S substituting for Al at the coincidence interface of Al-terminated θ-CuAl2(001) with O-terminated α-quartz SiO2(0001), substituting for Al 0.3 Å from the interface plane, one solute atom per 1.08 nm², matched at 3:5 surface cells, rotated by 15°, SiO2 strained by 3.5% and -0.4%
functional: r²SCAN
remark: not checked against measurements; an idealized interface, with no sites tried inside the SiO2; the partner has distorted
segregation energy from a substitutional site in bulk CuAl2 (negative if bound): -1.94 eV

θ-CuAl$_{2}$ with Cl substituted on Al sites at the (112)[1-10] symmetric tilt grain boundary, substituting for Al 0.4 Å from the boundary plane, one solute atom per 0.83 nm²
functional: r²SCAN
remark: not checked against measurements; the solute relaxes over 1 Å off that site
segregation energy from a substitutional site in bulk CuAl2 (negative if bound): -0.68 eV